Calculated properties

Q: What does r2SCAN with spin–orbit coupling give for MgIn₂S₄ (I4̄2m)?
A: The valence-band spin-splitting energy is 0.00 meV and the magnitude of the conduction-band spin splitting is 0.00 meV.

Q: What does r2SCAN with spin–orbit coupling give for Rb2La2TiS6 (C2/m)?
A: The valence-band spin-splitting energy is 0.00 meV, the valence-band linear Rashba/Dresselhaus spin-splitting coefficient is 0.00 eV Å, the magnitude of the conduction-band spin splitting is 0.00 meV and the coefficient α of the linear-in-k spin splitting in the conduction band is 0.00 eV Å.

Task: estimate the r2SCAN with spin–orbit coupling result for Ca₅Al₂Si₃O₁₄ (C2/c).
Answer: valence-band spin-splitting energy 0.00 meV, valence-band linear Rashba/Dresselhaus spin-splitting coefficient 0.00 eV Å, magnitude of the conduction-band spin splitting 0.00 meV and coefficient α of the linear-in-k spin splitting in the conduction band 0.00 eV Å

Q: What does r2SCAN with spin–orbit coupling give for NaCaAlSi₂O₇ (Cmm2)?
A: The valence-band spin-splitting energy is 1 meV and the magnitude of the conduction-band spin splitting is 0.00 meV.

Q: What does r2SCAN with spin–orbit coupling give for BaZrN₂ (I4̄2d)?
A: The valence-band spin-splitting energy is 0.00 meV and the magnitude of the conduction-band spin splitting is 14 meV.

Q: What does r2SCAN with spin–orbit coupling give for RbNbWO₆ (Imma)?
A: The valence-band spin-splitting energy is 0.00 meV, the valence-band linear Rashba/Dresselhaus spin-splitting coefficient is 0.00 eV Å, the magnitude of the conduction-band spin splitting is 0.00 meV and the coefficient α of the linear-in-k spin splitting in the conduction band is 0.00 eV Å.

Q: What does r2SCAN with spin–orbit coupling give for K3NpO4(OH)2 (Pccn)?
A: The valence-band spin-splitting energy is 0.00 meV, the valence-band linear Rashba/Dresselhaus spin-splitting coefficient is 0.00 eV Å, the magnitude of the conduction-band spin splitting is 0.00 meV and the coefficient α of the linear-in-k spin splitting in the conduction band is 0.00 eV Å.

Q: What does r2SCAN with spin–orbit coupling give for C8H18ClLiN2O4 (Fdd2)?
A: The valence-band spin-splitting energy is 7 meV and the magnitude of the conduction-band spin splitting is 0.00 meV.

Task: estimate the r2SCAN with spin–orbit coupling result for C7H8CdN4O5S (P21).
Answer: valence-band spin-splitting energy 3 meV and magnitude of the conduction-band spin splitting 0.00 meV

Q: What does r2SCAN with spin–orbit coupling give for Cs₂PoF₆ (P3̄m1)?
A: The valence-band spin-splitting energy is 0.00 meV, the valence-band linear Rashba/Dresselhaus spin-splitting coefficient is 0.00 eV Å, the magnitude of the conduction-band spin splitting is 0.00 meV and the coefficient α of the linear-in-k spin splitting in the conduction band is 0.00 eV Å.

Q: What does r2SCAN with spin–orbit coupling give for KCaH₃ (Pnma)?
A: The valence-band spin-splitting energy is 0.00 meV, the valence-band linear Rashba/Dresselhaus spin-splitting coefficient is 0.00 eV Å, the magnitude of the conduction-band spin splitting is 0.00 meV and the coefficient α of the linear-in-k spin splitting in the conduction band is 0.00 eV Å.

Q: What does r2SCAN with spin–orbit coupling give for Ag₂Pb₂US₆ (C2/m)?
A: The valence-band spin-splitting energy is 0.00 meV, the valence-band linear Rashba/Dresselhaus spin-splitting coefficient is 0.00 eV Å, the magnitude of the conduction-band spin splitting is 0.00 meV and the coefficient α of the linear-in-k spin splitting in the conduction band is 0.00 eV Å.

Task: estimate the r2SCAN with spin–orbit coupling result for Ba6As2NBr3 (C2/m).
Answer: valence-band spin-splitting energy 0.00 meV, valence-band linear Rashba/Dresselhaus spin-splitting coefficient 0.00 eV Å, magnitude of the conduction-band spin splitting 0.00 meV and coefficient α of the linear-in-k spin splitting in the conduction band 0.00 eV Å

Task: estimate the r2SCAN with spin–orbit coupling result for ScAs3O9 (Cc).
Answer: valence-band spin-splitting energy 0.00 meV and magnitude of the conduction-band spin splitting 0.00 meV

Task: estimate the r2SCAN with spin–orbit coupling result for Cs2AgCuCl4 (Fddd).
Answer: valence-band spin-splitting energy 0.00 meV, valence-band linear Rashba/Dresselhaus spin-splitting coefficient 0.00 eV Å, magnitude of the conduction-band spin splitting 0.00 meV and coefficient α of the linear-in-k spin splitting in the conduction band 0.00 eV Å

Q: What does r2SCAN with spin–orbit coupling give for Ti₃Ni₄Sb₄ (I4̄2m)?
A: The valence-band spin-splitting energy is 0.00 meV, the valence-band linear Rashba/Dresselhaus spin-splitting coefficient is 0.13 eV Å and the magnitude of the conduction-band spin splitting is 0.00 meV.